First-principles data

Within DFT-HSE06, a rhenium-for-indium substitution (Re_In) in chalcopyrite silver indium disulfide (1 in 8) is found to have a substitution energy of 3.21 eV.
Mg2ZnCdTe4 (I-4) was studied in DFT-PBEsol, where its hole mass (harmonic mean over directions) equals 0.288 m_e and its energy of mixing from MgZnTe2 and MgCdTe2 in the I-42d structure equals 1.548 meV/atom.
Within SevenNet-l3i5 (machine-learned potential), hexagonal La₂RhPtP₂ (No. 187) is found to have a volume of 21.1 Å³/atom.
Within DFT-PBEsol, CsRbNbI6 (F-43m) is found to have a calculated band gap of 0.00 eV.